Computed values

In the lab, ZnS (P63mc) shows a band gap of 3.91 eV (2H, 2 K, gap at Gamma). When wurtzite ZnS (initial structure: wurtzite) is calculated with PBEsol, the calculated energy gap is 2.1 eV.
When Ni<sub>11</sub>Ge<sub>2</sub>Te<sub>4</sub> in #99 (external pressure of 8 GPa) is calculated with r2SCAN+SOC, the calculated energy gap is 0.0 eV.
When Li<sub>4</sub>Zn<sub>4</sub>AsP<sub>3</sub> in #215 is calculated with HSE06@PBE, the calculated energy gap is 1.7 eV.
We ran vdW-DF-cx on K2MgF4 in I4/mmm and found that its calculated energy gap is 6.6 eV.
When Nb4ZnPbC2 in P-6m2 is calculated with PBEsol, the calculated energy gap is 0.0 eV.
We ran optB86b-vdW on AgGaSeTe in #99 (in the InGaSeTe lattice) and found that its calculated energy gap is 0.0 eV.
When Ba<sub>2</sub>NI in #166 is calculated with HSE06@PBE, the calculated energy gap is 2.0 eV.
When WMo3Se3S3Te2 in Pm (+4.5% biaxial strain in the (001) plane, other dimensions held) is calculated with LAK, the calculated energy gap is 0.0 eV.